{"formula": "orthorhombic GaIrS", "sg": "Pmn21", "xc": "r²SCAN", "G-modulus [GPa]": 89.8, "Young's modulus [GPa]": 223, "Poisson coefficient": 0.24, "crystal density [g/cm³]": 9.99, "inverse volume compressibility [GPa]": 141, "A_U": 0.36}
{"formula": "trigonal LaAg8Sn3", "sg": "P3m1", "xc": "r²SCAN", "orbital-resolved DOS at E_F for La 5d (eV⁻¹ per La atom)": 0.73, "orbital-resolved DOS at E_F for La 4f (eV⁻¹ per La atom)": 0.091, "orbital-resolved DOS at E_F for Ag 4d (eV⁻¹ per Ag atom)": 0.040, "orbital-resolved DOS at E_F for Sn 5s (eV⁻¹ per Sn atom)": 0.096, "orbital-resolved DOS at E_F for Sn 5p (eV⁻¹ per Sn atom)": 0.49}
{"formula": "triclinic YTaON2", "sg": "P1", "xc": "r2SCAN shifted to the HSE06 gap", "refractive index at 589 nm in a direction 41° from the b axis": 2.75, "index of refraction at 589 nm along a principal axis tilted 26° from a": 2.87, "refractive index at 589 nm at 53° to the c axis": 2.96}
{"formula": "monoclinic CrV2(PO4)3", "sg": "C2/c", "xc": "r2SCAN+U", "∂E_g/∂p [meV/GPa]": 36.0, "computed hydrostatic deformation potential of the gap (dE_g/dlnV) [eV]": -5.72, "computed hydrostatic deformation potential of the lowest direct gap (dE/d ln V) [eV]": -5.86, "fractional change in magnetic moment per fractional change in volume": 0.30, "inverse volume compressibility [GPa]": 159}
{"formula": "orthorhombic Ca3Pd2Ag", "sg": "Cmmm", "xc": "r²SCAN", "ρ × λ (worst axis) [×10⁻¹⁶ Ω m²]": 20.5}
{"formula": "KCuThSeS2", "sg": "Cmcm", "xc": "r2SCAN+rVV10", "electron effective mass [m₀]": 1.20}
{"formula": "hexagonal SrIr3Ge2", "sg": "P6/mmm", "xc": "r²SCAN", "electronic DOS at the Fermi energy [per eV per atom]": 0.39}
{"formula": "CsPHS3", "sg": "Cm", "xc": "r2SCAN+rVV10", "mean Cs Bader volume [Å³]": 37.3, "mean P Bader volume [Å³]": 10.9, "mean H Bader volume [Å³]": 4.4, "mean S Bader volume [Å³]": 32.1}
{"formula": "monoclinic Sr2ScRuO6", "sg": "C2/m", "xc": "r²SCAN", "K/μ": 2.45, "speed of longitudinal sound waves [km s⁻¹]": 6.84, "shear-wave speed c_s [km s⁻¹]": 3.52, "mean sound speed [km s⁻¹]": 3.94, "Debye temp. [K]": 503, "amorphous limit of the lattice thermal conductivity [W/(m K)]": 1.4}
{"formula": "hexagonal Hf6GaAs2", "sg": "P-62m", "xc": "r²SCAN", "σ_abs/V for a small spherical nanoparticle in water at λ = 400–700 nm [μm²/μm³]": 16, "σ_abs/V for a small spherical nanoparticle in water at λ = 700–1350 nm [μm²/μm³]": 3.4}
{"formula": "monoclinic Ca2Pd6InB", "sg": "C2/m", "xc": "r²SCAN", "average Bader charge of Ca [e]": 1.44, "average Bader charge of Pd [e]": -0.56, "average Bader charge of In [e]": 0.25, "average Bader charge of B [e]": 0.24}
{"formula": "NaCuCrTe3", "sg": "P21/m", "xc": "r2SCAN+rVV10", "per-atom electron population of the occupied Cu(3d) states": 9.8, "Cu 3d-band center vs. E_F (occupied states) [eV]": -2.66, "per-atom electron population of the occupied Cr(3d) states": 4.9, "Cr 3d-band center vs. E_F (occupied states) [eV]": -2.04, "per-atom electron population of the occupied Te(5s) states": 1.8, "Te 5s-band center vs. E_F (occupied states) [eV]": -11.11}
{"formula": "orthorhombic LaYAu2", "sg": "Amm2", "xc": "r²SCAN", "electronic density of states N(E_F) with SO coupling [per eV per atom]": 0.64}
{"formula": "Sr2Pd4AgBi3", "sg": "P-4m2", "xc": "r2SCAN+rVV10", "average Bader charge of Sr [e]": 1.44, "average Bader charge of Pd [e]": -0.63, "average Bader charge of Ag [e]": -0.15, "average Bader charge of Bi [e]": -0.06}
{"formula": "BiAlO3", "sg": "C2/c", "xc": "r²SCAN", "electron effective mass [m₀]": 0.33}
{"formula": "triclinic Ca2AgTeO6", "sg": "P1", "xc": "r2SCAN shifted to the HSE06 gap", "long-wavelength limit of the optical refractive index n_∞": 2.16, "optical dielectric constant": 4.68, "589 nm refractive index": 2.84, "birefringence Δn at long wavelengths": 0.339, "Δn at 589 nm": 1.902, "direct absorption onset at α = 1 μm⁻¹ [eV]": 2.05}
{"formula": "monoclinic Pd4BBi", "sg": "C2/c", "xc": "r²SCAN", "EFG tensor eigenvalue V_zz for B [×10²¹ V/m²]": 0.27, "asymmetry parameter of the electric field gradient at B": 0.72, "absolute value of eQV_zz/h at the boron nucleus [MHz]": 0.268, "highest pure quadrupole resonance frequency of boron [MHz]": 0.145, "EFG tensor eigenvalue V_zz for Bi [×10²¹ V/m²]": -19.7, "asymmetry parameter of the electric field gradient at Bi": 0.42}
{"formula": "hexagonal NaBaPtH3", "sg": "P63/mmc", "xc": "r²SCAN", "electron effective mass [m₀]": 0.40}
{"formula": "monoclinic ScNb5C5", "sg": "C2/m", "xc": "r²SCAN", "real relative permittivity (n² − k²) at 633 nm": 7.8, "imaginary part of the dielectric function at 633 nm": 20}
{"formula": "Y2PtIn", "sg": "P4/mmm", "xc": "r²SCAN", "volume per atom [Å^3/atom]": 24.0}
{"formula": "Mg3Au4Al2", "sg": "C2/m", "xc": "r²SCAN", "E_f [eV atom⁻¹]": -0.50}
{"formula": "orthorhombic Ba4Ag3Sn", "sg": "Pmm2", "xc": "r²SCAN", "nearest-neighbour spacing d(Ag–Ag) [Å]": 2.90, "minimum Ag–Sn interatomic distance [Å]": 2.94, "minimum Ba–Ag interatomic distance [Å]": 3.46, "minimum Ba–Sn interatomic distance [Å]": 3.52}
{"formula": "cubic Cs2NaFeF6", "sg": "Fm-3m", "xc": "r2SCAN+U", "E_f [eV atom⁻¹]": -2.96}
{"formula": "Sr2CrTaO6", "sg": "Fm-3m", "xc": "GW (G₀W₀@r2SCAN)", "computed min. direct gap [eV]": 3.51, "bandgap calculated with spin–orbit coupling (SOC) [eV]": 3.36, "QP weight at the VBM": 0.71, "quasiparticle weight at the conduction band minimum": 0.77}